Compound & Symmetry & Case & Theory & Bulk modulus K [GPa] \\
\hline
trigonal AlNiCoSi$_{2}$ & P3m1 & - & r2SCAN meta-GGA & 183 \\
cubic Pt$_{3}$V & Pm$\bar{3}$m & spin-paired calculation & DFT (PBE) & 247 \\
hexagonal Cd$_{2}$Ti$_{2}$NaC & P6$_{3}$/mmc & - & r2SCAN meta-GGA & 67 \\
trigonal Be$_{4}$NbY$_{2}$S & P3m1 & - & r2SCAN meta-GGA & 80 \\
cubic Dy$_2$PtAu$_3$In$_2$ & Pn-3m & - & DFT (PBE) & 99 \\
monoclinic SnRhAg$_{2}$Se$_{4}$ & P2/m & - & r2SCAN meta-GGA & 74 \\
tetragonal Be$_{3}$Co$_{4}$Si & I4/mmm & - & r2SCAN meta-GGA & 232 \\
monoclinic DyAlB$_{2}$O$_{6}$ & C2 & - & r2SCAN+rVV10 & 103 \\
hexagonal potassium antimonide & - & - & r2SCAN+rVV10 & 14 \\
tetragonal HfSiS & P4/nmm & - & r2SCAN meta-GGA & 140 \\
orthorhombic CeOF$_{2}$ & Pnma & - & r2SCAN meta-GGA & 62 \\
UWN2 & Pnma & - & r2SCAN meta-GGA & 261 \\
rhombohedral Mn$_{4}$Si$_{3}$S & R3 & - & DFT (PBE) & 186 \\
Pd7Ag2Hg3Te4 & P2/m & - & r2SCAN+rVV10 & 116 \\
MnFeCoSi & F-43m & - & r2SCAN meta-GGA & 238 \\
SO3 & Pna21 & - & r2SCAN+rVV10 & 21 \\